Computed values

Q: What does LAK on r2SCAN geometries give for a Zn atom (bonded to 5 O at 1.89 to 2.37 Å) in a-In–Ga–Zn–O with cation ratio In:Ga:Zn = 5:1:6 (defect-free, quenched sample 7) (remark: such values missed their lab check; a learned potential made the glass)?
A: The QCC C_Q for Zn-67 is -15.0 MHz.

Q: What does LAK on r2SCAN geometries give for a Zn atom (bonded to 4 O; 3.11 Å from the defect) at an O vacancy (charge +2; the missing O was bonded to 2 Ga and 1 Zn; nearest metals Zn at 1.5 Å, Ga at 2.1 Å, Ga at 2.9 Å, Zn at 3.1 Å and Ga at 3.3 Å) in gallium zinc oxide (amorphous, 1 Ga per 1 Zn) (remark: such values missed their lab check; a learned potential made the glass; includes a lasting rearrangement of the glass)?
A: The QCC C_Q for Zn-67 is 19.4 MHz.